crystal; space group; case; functional; remark; result
monoclinic gallium oxide; -; Cd_Ga, charge +1, spin 1, on the Ga site with 6 O at a mean 2.00 Å, about Cs symmetry, nucleus: Ga with 4 O at 1.82 to 1.89 Å, 3.33 Å from the atom with the most spin; DD-PBE0 on HSE06 geometries; -; "quadrupole coupling eQVzz/h of ⁶⁹Ga 22.1 MHz; net spin on the atom (in its Voronoi cell) -0.002 electrons"
a-HfO₂ carrying 6.7 OH nm⁻², 3.3 nm⁻² of which were then replaced by Br; -; recoil ejection of Hf from the surface, outward normal recoil of Hf (5 Hf-O, 2 Hf-Br surface bonds, depth 3.55 Å below the top atom), cell area 1.19 nm², 0 K; DFT-r2SCAN; "not checked against measurements; a learned potential made the glass"; frozen-atom removal energy (to take neutral Hf far away with every atom frozen) 23.61 eV
6-atom manganese nucleus on the clean InP(110) surface; -; lowest-energy flat-lying configuration; r²SCAN+rVV10; the flat form isn't level; "shortest Mn-Mn distance within the cluster 2.66 Å; shortest distance to a surface P atom 2.40 Å; net Bader charge on the cluster 3.21 e; net Hirshfeld spin moment on the cluster 8.8 μB; adhesion energy against the free cluster frozen in this shape (positive if bound) 12.11 eV"
pristine α-Al₂O₃(0001); -; "C atom (in C6H16NSi; bonded to H, 2 C and N; one of 2 alike) of reacted SiH3(NiPr2) (split into C6H16NSi (on Al and O) and H (on Al)), adsorbed at a surface density of 0.73 × 10¹⁴ per cm²"; HSE06 ΔSCF on r²SCAN+rVV10 geometries; "not checked against measurements; other products may be lower"; core-level C 1s binding-energy shift (relative to C bonded to H, N and 2 C in gaseous SiH3(NiPr2)) 0.00 eV
Zn_Hf point defect close to the interface of amorphous HfO₂ on amorphous InGa₃Zn₂O₈; -; 0.9 Å deep in the a-HfO₂ layer measured from interface 2, bonded to 6 O; HISS; "one site in one model; includes a wider rearrangement of the stack; involves a charge at which the stack's own anions bond to each other; not converged with the cell's size; the same calculation in HSE06 missed its lab check"; transition level above valence band of amorphous InGa3Zn2O8 (+2/0) 1.20 eV
hydrogenated a-Si containing 10 atomic percent hydrogen (represented by H₁₂Si₁₀₈); -; reaction Si-Si + CH3OH → Si-OCH3 + H-Si of one molecule with one Si-Si bond, for a typical Si–Si bond of 2.38 Å, with 4 Si neighbors on the attacked atom and 4 on the leaving atom, whose other bonds make angles of 96°, 110° and 131° with this bond; r²SCAN+rVV10; "a learned potential made the glass; other bonds change too; some cells of the glass have a lower form; the highest of 2 saddles"; zero-point correction to the transition-state energy (relative to the free gas and the empty glass) -0.14 eV
amorphous In-Zn mixed oxide with a molar In-to-Zn ratio of 1:3; -; "In atom (neighbours O at 2.14, 2.16, 2.19, 2.26, 2.32 and 2.37 Å; nearest metal Zn at 3.03 Å; 2.49 Å from the defect) at interstitial H (charge +1; as a hydroxyl; nearest metals Zn at 2.3 Å, In at 2.5 Å, In at 2.5 Å, In at 2.7 Å and In at 2.8 Å)"; LAK ΔSCF on r²SCAN geometries; "not checked against measurements; a learned potential made the glass; without the cell's charged background, about 0.2 eV higher per unit of positive charge"; core-level In 3d binding-energy shift (relative to its element's mean in the defect-free film) 0.43 eV
(CH₃)₂NNH₂* → CH₃N(CH₂)NH₂* + H* on Ru(0001) precovered with 9.8 CO/nm²; -; supercell area of 1.02 nm²; RPBE//rev-vdW-DF2; the layer rearranges into a higher form than its reference, and a lower one may exist; energy of the transition state less that on the clean surface, both relative to the gas 1.43 eV
Si2N2O; Cmc21; Al on Si's site next to a vacancy of N, in its lowest form at each charge; DFT-HSE06; "the pair may not be bound; its two charges lie on unlike sites or axes; not checked against measurements"; "transition level above valence band (-1/-2) 4.70 eV; pressure coefficient of the transition level's height above the valence band (-1/-2) 31 meV/GPa; pressure coefficient of the transition level's depth below the conduction band (-1/-2) 27 meV/GPa"
Ir in place of one Rh atom in the top plane of the stepped Rh(211) surface; -; -; r²SCAN+rVV10 on rescaled rev-vdW-DF2 geometries; "the same calculation in rev-vdW-DF2 missed its lab check on pure metals; the slab may have a lower magnetic state"; "substitution energy (Ir taken from solid Ir, Rh returned to solid Rh) 0.25 eV; segregation energy (from the like site 4.5 Å deep, negative if this site is favored) 0.33 eV"
the aqueous cleavage of the Si-Si bond of SiH3-SiH3 (a cluster model of silicon) by F⁻; -; 2 further explicit waters, etchant at 1 mol/L, associative path; DLPNO-CCSD(T)/CBS//B3LYP-D4 plus ωB97M-V/SMD solvation; this method missed its lab check; "Gibbs energy of the reactant complex relative to the separated reactants (25 °C) 31.5 kJ/mol; Gibbs energy of the first transition state relative to the separated reactants (Si-F forms, 25 °C) 49.0 kJ/mol; Gibbs energy of the first intermediate relative to the separated reactants (adduct, 25 °C) 43.9 kJ/mol; Gibbs energy of the second intermediate relative to the separated reactants (with the bond broken and a new group on the center, 25 °C) 75.1 kJ/mol; Gibbs energy of the third intermediate relative to the separated reactants (with the bond broken and a new group on the center, 25 °C) 73.7 kJ/mol; Gibbs energy of the fourth transition state relative to the separated reactants (H transfer, 25 °C) 74.0 kJ/mol"
amorphous In-Ga oxide (In:Ga = 1:1); -; "O atom (of a hydroxyl; neighbours Ga at 2.03 Å (which has 5 O), Ga at 2.10 Å (5 O), In at 2.31 Å (6 O); H at 0.971 Å; 0.97 Å from the defect) at interstitial H (charge +1; as a hydroxyl; nearest metals Ga at 2.5 Å, In at 2.6 Å, Ga at 2.6 Å, Ga at 2.7 Å and In at 2.8 Å)"; HSE06 ΔSCF on r²SCAN geometries; "a learned potential made the glass; includes a lasting rearrangement of the glass; without the cell's charged background, about 0.2 eV higher per unit of positive charge"; core-level O 1s binding-energy shift (relative to its element's mean in the defect-free film) 1.49 eV
4H-silicon carbide; -; C-on-Si antisite defect complexed with vanadium substituting for Si, 4H polytype, charge -1, spin 1, on the quasi-cubic site of Si and the quasi-cubic site of Si, about C1 symmetry, nucleus: Si with 4 C at 1.85 to 1.90 Å, 3.03 Å from the atom with the most spin; DD-PBE0 on HSE06 geometries; the isotropic part lacks core polarization; "isotropic ²⁹Si hyperfine coupling a -18.2 MHz; axial ²⁹Si hyperfine coupling b (A∥ = a + 2b) -0.79 MHz"
gas-phase EI fragmentation pathway OsOF₄ + e⁻ → OsF₄ + O⁺ + 2e⁻; -; -; CCSD(T)//ωB97X-D3(BJ); "not checked against measurements; some of this molecule's thresholds have a large triples correction; a ground state's spin is unsure"; thermochemical threshold energy at 0 K 18.25 eV
Ge(100)-(2×1) with each dimer carrying OH on one atom and H on the other, OH always on the same side of the row; -; reaction O-H* + TiCl4 → O-TiCl3* + HCl (first ligand exchange), 1.28 nm² supercell; r²SCAN+rVV10; this method missed its lab check on barriers; "activation barrier (from the adsorbed state) 0.73 eV; transition-state energy (relative to the separated reactants) -0.46 eV; reverse barrier (from the adsorbed products) 0.33 eV; overall barrier (largest rise from any state to a later one, desorption included) 0.73 eV"
Ga vacancy near the GaAs(110)/HfO₂ interface; -; 5.0 Å toward the GaAs interior from interface 2, at the lower (110) face of GaAs against HfO₂, 4 As neighbour shell; HISS; "one site in one model; the same calculation in HSE06 missed its lab check"; transition level above valence band of GaAs (-2/-3) 0.95 eV
antipolar orthorhombic Pbca Hf₀.₅Zr₀.₅O₂ with cation fractions of 3.12% aluminum and 3.12% phosphorus; -; σ = 0, single SQS configuration, Hf₁₅Zr₁₅AlPO₆₄; r²SCAN+rVV10; -; volume per cation site 33.21 Å³
amorphous HfO2 on monolayer WSe2; -; "Hf atom (bonded to 5 O at 2.03 to 2.13 Å; 2.0 Å from the defect's centre; 2.3 Å into the amorphous HfO2 from the interface) at an O vacancy (charge 0; 1.5 Å into the amorphous HfO2 from the interface) in a stack"; r²SCAN ΔSCF on HSE06+D3(BJ) geometries; "atoms' shifts narrowly missed their lab check; one small model of the interface; the frozen core made Hf's shifts 21% too large in test molecules"; core-level Hf 4f binding-energy shift (relative to the mean line inside the amorphous HfO2 without the defect) -0.82 eV
elementary step HCOOH* → CHOH* + O* on the Ir(111) surface precovered by 2.5 Me-amd nm⁻²; -; 1.61 nm² cell, Me-amd: N,N'-dimethylacetamidinate; harmonic transition-state theory on RPBE//rev-vdW-DF2; -; "log10 of the forward rate constant in s⁻¹ (200 °C) -7.7; log10 of the forward rate constant in s⁻¹ (300 °C) -4.5; log10 of the forward rate constant in s⁻¹ (400 °C) -2.3; log10 of the backward rate constant in s⁻¹ (300 °C, per site at unit coverages) 5.3"
2-atom aluminum nucleus on the clean RuAl(110) surface; -; lowest total energy among the structures sampled, no cluster-surface reaction; r²SCAN+rVV10; "this method missed its lab check; the program warned about an electronic state; the slab's magnetism may be an artefact"; "binding energy per atom against isolated adatoms (positive if bound) 0.04 eV; energy to detach one atom as an isolated adatom 0.07 eV; energy per atom relative to the bulk metal -0.83 eV; binding energy per atom against free atoms (positive if bound) 4.57 eV"
a-InGaZnO (In:Ga:Zn = 2:1:1); -; In atom (bonded to 6 O at 2.07 to 2.23 Å) (the lower in coupling of 2 such), pristine structure from quench run 8; DFT-r2SCAN; "such values missed their lab check, which had only other elements; a learned potential made the glass"; "quadrupole coupling C_Q of ¹¹⁵In -150 MHz; field-gradient asymmetry η 0.74"
MoO₂Cl₂ on 1 ML OH-capped Si(111) (one OH atop each top Si); -; non-dissociative adsorption, θ = 0.87 nm⁻²; r²SCAN+rVV10; "the gap nearly closes, so it's sensitive to the cell and method; an idealized termination; at best metastable, as a reacted form is lower in r2SCAN+rVV10"; "shortest bond from adsorbate Mo to surface O 2.19 Å; shortest hydrogen bond (O-H···O, from the surface's H to the acceptor) 1.84 Å; largest change in Mo-Cl bond length on adsorption 0.057 Å; largest change in Mo-O bond length on adsorption 0.042 Å"
SrTiO₃ with an amorphous structure; -; reaction Sr-O + H2 → Sr-H + H-O of one molecule with one Sr-O bond, a single bond of length 2.55 Å selected for low TS energy, target Sr bound to 8 O, departing O bound to 2 Ti plus 2 Sr at 99°, 118° and 155° from the bond; PBE0-D3(BJ) on r²SCAN+rVV10 geometries; a learned potential made the glass; "theoretical gap of the cell at Γ (before the molecule comes) 5.65 eV; theoretical gap of the cell at Γ (with the molecule beside it, before it reacts) 5.64 eV"
trinickel silicide (Ni₃Si); Pm3̄m, no. 221; one I atom captured by the Ni monovacancy; PBEsol on rescaled r²SCAN geometries; "not checked against measurements; the lowest interstitial has a host atom off its site, which may take a high barrier to reach; the whole cell distorts with the interstitial, so it may depend much on the cell's size; the small cell strains the interstitial, raising its energy"; "log10 of the vacancies per host atom needed to trap half of the I (100 °C) -61.1; log10 of the vacancies per host atom needed to trap half of the I (400 °C) -33.5; log10 of the vacancies per host atom needed to trap half of the I (800 °C) -20.7"
epitaxial Al₀.₂₅Ga₀.₇₅As constrained to the in-plane lattice of its GaAs(001) substrate; -; "As atom (bonded to 1 Al at 2.43 Å and 3 Ga at 2.45 to 2.48 Å; 4.1 Å from the defect's centre; 4.9 Å into the Al0.25Ga0.75As from the interface) at Ga on As's site (charge -1; spin moment 1 μB; 4.9 Å into the Al0.25Ga0.75As from the interface) in a stack"; PBEsol ΔSCF on HSE06 geometries; "atoms' shifts narrowly missed their lab check; one small model of the interface; the alloy is an ordered stand-in; the mean of any spin-split line; not converged with the cell's size; includes this model's interface dipole"; core-level As 3d binding-energy shift (relative to the mean line inside the GaAs without the defect) -0.35 eV
reaction of SiCl(CH₃)(OCH₃)₂ with CH₃OH to form SiCl(OCH₃)₃ and CH₄ in the gas phase; -; -; transition-state theory with Eckart tunneling on ωB97M-V//ωB97X-D3(BJ); this method missed its lab check on rates; "log10 of the rate constant in cm³ molecule⁻¹ s⁻¹ (100 °C, high-pressure limit) -37.0; log10 of the rate constant in cm³ molecule⁻¹ s⁻¹ (200 °C, high-pressure limit) -32.5; log10 of the rate constant in cm³ molecule⁻¹ s⁻¹ (300 °C, high-pressure limit) -29.5; log10 of the rate constant in cm³ molecule⁻¹ s⁻¹ (400 °C, high-pressure limit) -27.4"
TaC; Fm-3m; Hf on Ta's site; DFT-r2SCAN; -; "Bader charge of Hf 2.03 e; magnetic moment of Hf 0 μB; relaxation volume 2.3 Å³; shortest Hf-C distance 2.26 Å"
reaction ScCp2Cl(g) + SiH3CH3(g) → ScSi(s) + 29/14 CpH(g) + 9/14 CH4(g) + HCl(g); -; -; RPBE//rev-vdW-DF2; this method missed its lab check, putting depositions too far uphill; "electronic reaction energy 2.38 eV; reaction free energy with each gas at 1 bar (200 °C) 1.35 eV; reaction free energy with each gas at 1 bar (300 °C) 1.13 eV; reaction free energy with each gas at 1 bar (400 °C) 0.92 eV"
amorphous InGaZnO4 of low density (5.53 g/cm³); -; "O atom (bonded to 1 Ga and 2 Zn; 3.10 Å from the defect) at an O vacancy holding one H (charge -1; as H on metal; the missing O was bonded to 1 Ga and 2 Zn; nearest metals Zn at 1.2 Å, Zn at 1.8 Å, Ga at 1.9 Å, Zn at 3.3 Å and Ga at 3.8 Å)"; HSE06 on r²SCAN geometries; "such values missed their lab check; a learned potential made the glass; it may ionize in a larger cell; metals trap two of the electrons, and in HSE06 such forms are almost never as stable as charge +1"; quadrupole coupling C_Q of ¹⁷O 5.31 MHz
reaction Ru(acac)3(g) + 7 AlH3(N(CH3)3)(g) → RuAl6(s) + AlH2(acac)(g) + 7 N(CH3)3(g) + 2 CH3CHCH2(g) + 4 CO(g) + 21/2 H2(g); -; acac: acetylacetonate; ωB97M(2) with measured sublimation enthalpies and rev-vdW-DF2's formation energy of the solid; the same calculation in ωB97M-V missed its lab check; reaction enthalpy at 298 K 0.76 eV
solid Os(C11H18)(cod) (C11H18 has SMILES C=C(CC(C)=C([CH2-])C)[C-](C)C); -; hypothetical P21/c molecular crystal with 4 formula units in the primitive cell, packing taken from the Ru analog; rev-vdW-DF2; -; "density 1.903 g/cm³; lattice constant along the unique axis 11.531 Å"
SiIN(CH₃)₂(ads) → N(CH₃)₂(ads) + SiI(ads) on mixed-terminated (Si/Ti) Ti₅Si₃(0001); -; -; rev-vdW-DF2; "not checked against measurements; the program warned about an electronic state"; reaction energy (each species adsorbed separately) 0.11 eV